Simulation summary

crystal  space group  system  functional  result
MoPtAl2  P4/mmm  lattice fixed to that of MoCuAl2  PBEsol+DMFT  long-time d-shell moment in the paramagnet (maximum over sites) 0.422 μ_B; largest instantaneous d-shell magnetic moment 1.757 μ_B; m*/m_band 1.346
ZrNi5As  P4/mmm  lattice fixed to that of ZrPd5As  PBEsol+DMFT  long-time d-shell moment in the paramagnet (maximum over sites) 0.092 μ_B; largest instantaneous d-shell magnetic moment 1.040 μ_B; m*/m_band 1.537
Pt3NbSe2Te6  P3m1  -  PBEsol+DMFT  long-time d-shell moment in the paramagnet (maximum over sites) 0.301 μ_B; largest instantaneous d-shell magnetic moment 1.769 μ_B; m*/m_band 1.070
C54-titanium disilicide  -  -2.4% [100] uniaxial strain  PBEsol+DMFT  long-time d-shell moment in the paramagnet (maximum over sites) 0.070 μ_B; largest instantaneous d-shell magnetic moment 1.641 μ_B; m*/m_band 1.095
LiSr2CuO4  P4/mmm  on the lattice of LiSr2AgO4  PBEsol+DMFT  long-time d-shell moment in the paramagnet (maximum over sites) 0.004 μ_B; largest instantaneous d-shell magnetic moment 0.803 μ_B
MgCuO2  P4/mmm  -  PBEsol+DMFT  long-time d-shell moment in the paramagnet (maximum over sites) 0.290 μ_B; largest instantaneous d-shell magnetic moment 0.820 μ_B; m*/m_band 2.544
Cr3N2  R-3m  -  PBEsol+DMFT  long-time d-shell moment in the paramagnet (maximum over sites) 0.282 μ_B; largest instantaneous d-shell magnetic moment 1.961 μ_B; m*/m_band 1.401
YVOSe2  C2/m  P = 10 GPa  PBEsol+DMFT  long-time d-shell moment in the paramagnet (maximum over sites) 2.098 μ_B; largest instantaneous d-shell magnetic moment 2.470 μ_B
GaTiO  P4/nmm  -  PBEsol+DMFT  long-time d-shell moment in the paramagnet (maximum over sites) 0.171 μ_B; largest instantaneous d-shell magnetic moment 1.567 μ_B; m*/m_band 1.217
Fe2CoPtNi2  P4mm  -2.4% (110) biaxial strain, out-of-plane dimension fixed  PBEsol+DMFT  long-time d-shell moment in the paramagnet (maximum over sites) 2.298 μ_B; largest instantaneous d-shell magnetic moment 2.625 μ_B
chromium tetraboride (CrB4)  Pnnm  -  PBEsol+DMFT  long-time d-shell moment in the paramagnet (maximum over sites) 0.096 μ_B; largest instantaneous d-shell magnetic moment 1.766 μ_B; m*/m_band 1.109
Nb3Te2  I4/mmm  under biaxial strain of -2% in the (001) plane  PBEsol+DMFT  long-time d-shell moment in the paramagnet (maximum over sites) 0.094 μ_B; largest instantaneous d-shell magnetic moment 1.742 μ_B; m*/m_band 1.094